Compound  Case  Theory  Remark  Reverse barrier [eV]
β-Si3N4(0001) (OH: 6.0 nm⁻², NH: 6.0 nm⁻²)  etch step (*N)2(*NH)SiF + H2O(g) → (*N)(*NH)SiF(OH) + *NH (H2O breaking the Si-N back bond (to *N)), 1.50 nm² supercell  HSE06-D3(BJ)//r2SCAN+rVV10  r2SCAN+rVV10 missed its lab check on barriers; a higher saddle may lie on the way; the saddle covers only a later part of the step; the saddle covers only part of the step; the saddle may be that of another motion; the surface is metastable, as it has a lower form  0.85